Crystal & Space group & System & Method & Remark & Result & experiment \\
\hline
Se$_6$Sn$_2$V & No. 148 & - & rVV10 & not the ground state; doubtful & density of states within about 0.2 eV of the Fermi level 0.582 states/eV per atom; shear modulus (Hill average) 14.34 GPa; Young's modulus (Hill average) 38.53 GPa; elastic constant C11 92.79 GPa; elastic constant C12 30.69 GPa; elastic constant C13 28.69 GPa & - \\
MgSTe$_3$Zn$_3$ & No. 25 & - & GLLB-SC & - & mean electron effective mass 0.16 m_e & - \\
Cd2HgBeS4 & R3m & - & PET-OMat-S (machine-learned potential) & - & volume 23 Å³/atom & - \\
O$_2$S$_5$SeSi$_4$ & No. 1 & - & r2SCAN & - & formation energy -1.2 eV/atom & - \\
HfS$_4$Sn & No. 65 & - & TM & - & density of states within about 0.2 eV of the Fermi level 0.049 states/eV per atom & - \\
AuCl$_2$IRb$_4$ & No. 10 & - & PBEsol & - & formation energy -1.4 eV/atom & - \\
FeCoNi2 & P4/mmm & -2% biaxial strain in the (001) plane & r2SCAN+SOC & - & calculated band gap 0.0 eV & - \\
Ba2SiTe4 & P21/m & - & HSE06 & - & lattice constant a 7.609 Å; lattice constant b 7.658 Å; lattice constant c 9.642 Å; density 5.067 g/cm³; mean distance to the nearest neighbour 2.784 Å; β of the conventional cell 108.4 ° & density = 5.22 g/cm³ (monoclinic) \\
CaFeGe$_2$Ru & No. 119 & - & r2SCAN+rVV10 & - & density of states within about 0.2 eV of the Fermi level 0.368 states/eV per atom; spin polarisation near the Fermi level -4.07 %; largest spin moment on one atom 2.643 μB & - \\
Rb2SCl6 & Fm-3m & on the lattice of Rb2SeCl6 & DD-PBE0 & - & calculated smallest direct gap 4.149 eV & - \\
yttrium dialuminide (YAl$_2$) & No. 191 & - & LDA & without LO-TO splitting & highest zone-center phonon frequency 372 cm-1 & - \\
AlAs$_4$In$_2$Sb & No. 160 & - & r2SCAN & without LO-TO splitting & highest zone-center phonon frequency 340 cm-1 & - \\
BBaTe$_3$ & No. 1 & - & PBEsol & - & calculated smallest direct gap 0.845 eV & - \\
Hg$_3$MgS$_2$Te$_2$ & No. 6 & biaxially strained by +1.6% in the (001) plane & r2SCAN & - & lattice constant a 7.305 Å; lattice constant b 4.478 Å; lattice constant c 7.409 Å; density 6.478 g/cm³; mean distance to the nearest neighbour 2.584 Å; shortest distance from Mg to its first shell of neighbours 2.425 Å & - \\
AlGa$_2$In$_2$Sb$_5$ & No. 160 & - & CAM-B3LYP+SOC & - & calculated smallest direct gap 2.182 eV & - \\
B19 IrW & - & biaxially strained by +1.5% in the (100) plane & PET-OMat-S (machine-learned potential) & without LO-TO splitting & highest zone-center phonon frequency 175 cm-1 & - \\
In5As4Sb & R3m & at 2 GPa & r2SCAN0 & - & calculated smallest direct gap 0.851 eV & - \\
MgO$_2$Zn & No. 141 & under uniaxial strain of -2.4% in the [001] direction & r2SCAN & - & lattice constant a 4.263 Å; lattice constant c 8.312 Å; density 5.351 g/cm³; mean distance to the nearest neighbour 2.063 Å; shortest distance from Mg to its first shell of neighbours 2.048 Å; longest distance from Mg to its first shell of neighbours 2.132 Å & - \\
fluorite-type barium dibromide & - & - & LAK & - & formation energy -2.7 eV/atom & BaBr2 (Pnma): formation enthalpy = -755.3 kJ/mol (298 K) \\
Cd$_2$HgMgTe$_4$ & No. 6 & - & PBE0 & - & bulk modulus 40 GPa & - \\
As$_3$SY$_4$ & No. 65 & - & PBEsol & - & density of states within about 0.4 eV of the Fermi level 0.218 states/eV per atom; shear modulus (Hill average) 58.25 GPa; Young's modulus (Hill average) 142.9 GPa; highest zone-centre vibration of the computed cell 245.3 cm⁻¹; Poisson's ratio (Hill average) 0.226; longitudinal speed of sound in a polycrystal 5.451 km/s & - \\
Au$_4$In$_5$Mg$_3$ & No. 215 & - & HSE06 & - & calculated band gap 0.0 eV & - \\
AgInSn & No. 46 & - & PET-OMAD-S (machine-learned potential) & - & volume 22 Å³/atom & - \\
PtSeSr$_2$ & No. 123 & - & DD-RSH-CAM & - & calculated band gap 1.9 eV & - \\